Computed values

- amorphous InGaZnO4 (cooled at 270 K/ps), O atom (neighbours Ga at 1.85 Å (which has 4 O), Ga at 2.01 Å (5 O), In at 2.08 Å (5 O)), defect-free, quenched sample 8, 1 eV broadening, energy scale calibrated to ZnO's measured peak: r2SCAN with half a core hole (remark: such values missed their lab check; a learned potential made the glass) O K-edge absorption onset at a cross section of 0.25 Mb 532.32 eV, E_centroid (O K-edge XAS, 528–548 eV) 538.67 eV, energy position of peak 1 of 2 in the O K-edge X-ray absorption near-edge structure 535.2 eV, O K-edge photoabsorption peak location (no. 2 of 2) 541.5 eV